Computed values

When an O atom (bonded to 2 Ga and 1 Zn; 3.93 Å from the defect) at an O vacancy (charge +2; the missing O was bonded to 3 Ga and 1 Zn; nearest metals Ga at 2.1 Å, Zn at 2.3 Å, Ga at 2.4 Å, Ga at 2.4 Å and Ga at 3.1 Å) in low-density amorphous structure of InGaZnO4 at 5.53 grams per cubic centimetre is calculated with r2SCAN meta-GGA (remark: such values missed their lab check; a learned potential made the glass), the ¹⁷O quadrupole coupling C_Q (eQV_zz/h) is 5.35 MHz and the asymmetry ηQ of the quadrupole coupling tensor is 0.33.
We ran HSE06 on r2SCAN geometries on an O atom (bonded to 1 Ga and 2 Zn; 3.89 Å from the defect) at interstitial H (charge +1; as a hydroxyl; nearest metals Zn at 2.4 Å, Ga at 2.5 Å, Zn at 2.6 Å, Zn at 2.8 Å and Zn at 2.9 Å) in amorphous phase of In-Ga-Zn-O with 1:3:6 cation stoichiometry (remark: such values missed their lab check; a learned potential made the glass) and found that its ¹⁷O quadrupole coupling C_Q (eQV_zz/h) is 5.20 MHz.
We ran HSE06 on r2SCAN geometries on an O atom (bonded to 3 In; 3.40 Å from the defect) at interstitial H (charge -1; as a hydroxyl; nearest metals Ga at 2.5 Å, Ga at 2.6 Å, In at 2.7 Å, In at 2.7 Å and In at 2.8 Å) in amorphous In-Ga-Zn oxide (In:Ga:Zn = 2:1:1) (remark: such values missed their lab check; a learned potential made the glass; metals trap two of the electrons, and in HSE06 such forms are almost never as stable as charge +1; includes a lasting rearrangement of the glass; the sign means little, as η is near 1) and found that its ¹⁷O quadrupole coupling C_Q (eQV_zz/h) is -3.33 MHz.